DFT results

## amorphous In2O3, In atom (bonded to 6 O; 3.26 Å from the defect) at interstitial H (charge -1; as H on metal; nearest metals In at 1.8 Å, In at 2.0 Å, In at 2.8 Å, In at 3.2 Å and In at 3.3 Å)
LAK on r2SCAN geometries results
remark: such values missed their lab check, which had only other elements; a learned potential made the glass; usually not the lowest form at this charge
¹¹⁵In NQCC (C_Q): 200 MHz

## ZnO in the layered hexagonal phase, with the layers constrained to be flat, lattice-matched in plane to wurtzite (0001), biaxially strained by +1%
r2SCAN+rVV10 results
remark: not checked against measurements
energy above the wurtzite film: 197.8 meV per formula unit

## substitutional Li on the Zn site at the 180° domain wall lying in the (21-30) plane of wurtzite ZnO, an IDB* broken by a kink at every 2.5 cells, which steps forward by shifting these kinks along, carrying one defect of charge -1 on every 89 Å² of wall
PBEsol on r2SCAN+rVV10 geometries results
remark: not checked against measurements; uncorrected for its images' field, which can attract the wall
binding energy of the defect to the domain wall, positive for attraction: 0.051 eV
abs(E_domain 1 − E_domain 2) of the defect: 0.000 eV

## gas-phase dissociation MoO2EtCl⁻ → MoO2Et⁻ (rearranged) + Cl
ωB97M-V//ωB97X-D3(BJ) results
remark: not checked against measurements
dissociation energy (T = 0 K): 3.76 eV